[r2SCAN] amorphous InGaZnO4 (cooled at 3 K/ps), Ga atom (bonded to 4 O; 3.79 Å from the defect) at an O vacancy holding one H (charge -1; as H on metal; the missing O was bonded to 2 In and 1 Zn; nearest metals Zn at 1.4 Å, Ga at 1.5 Å, In at 2.4 Å, Zn at 2.9 Å and Zn at 3.5 Å) (remark: not checked against measurements; a learned potential made the glass; metals trap two of the electrons, and in HSE06 such forms are almost never as stable as charge +1; without the cell's charged background, about 0.2 eV higher per unit of positive charge; with the core hole its sign may differ): Ga 1s binding energy shift in the initial-state approximation, relative to the Ga mean in the pristine film = -0.12 eV, defect-induced initial-state shift in the Ga 1s binding energy of the same atom = -0.28 eV